DFT results

At the PBEsol level, PdSbF6 in Fm-3m shows an atomic volume of 18 Å3/atom.
According to r2SCAN, Mg2Pd3Sb in C2/m has a density of states within about 0.4 eV of the Fermi energy of 0.325 states/eV per atom.